First-principles data

| compound | case | theory | remark | transition-state energy (relative to the separated reactants) [eV] | activation barrier (from the adsorbed state) [eV] | reaction energy (from the separated reactants to the adsorbed products) [eV] | reaction energy (from the separated reactants to the separated products) [eV] |
|---|---|---|---|---|---|---|---|
| dehydrated amorphous SiO₂ with 1.4 free OH groups per nm² and strained, exposed Si atoms | reaction [C6H5N]H* + MoO2Cl2 → [C6H5N]MoO2Cl* + HCl at a full inhibitor layer of aniline (bound by aniline → C6H6N* + H*; 1.4 per nm²), less one molecule per cell,, 1.45 nm² periodic slab model | rev-vdW-DF2//r²SCAN+rVV10 | not checked against measurements; one patch of a glass that a learned potential made; the slab has a lower form | 0.64 | 1.36 | 0.06 | 0.45 |